{"formula": "layered hexagonal (held flat) AlN with Er on 8.33% of the cation sites", "case": "stress-free, one quasi-random Al44Er4N48 cell", "xc": "HSE06 on r2SCAN+rVV10 geometries", "remark": "not checked against measurements; 4f levels left out", "valence-band maximum relative to that of the wurtzite phase, aligned at the anions [eV]": 1.08, "conduction-band offset relative to the wurtzite phase, aligned at the anions [eV]": 0.19}
{"formula": "α-GaN", "case": "H-N pair (Hᵢ–Nᵢ), charge +1, C1 symmetry, local vibrational mode: the 6th highest of 7, in a phonon gap", "xc": "r2SCAN meta-GGA", "remark": "its lab check passed, but had no case like this", "ν_harm [cm-1]": 458, "harmonic wavenumber with deuterium substituted for the hydrogen atom of the defect [cm-1]": 446, "harmonic vibrational frequency with the defect's ¹⁴N replaced by ¹⁵N [cm-1]": 450, "vibrational frequency in the harmonic approximation with an N at 1.34 Å from the defect's N labeled as ¹⁵N rather than ¹⁴N [cm-1]": 455}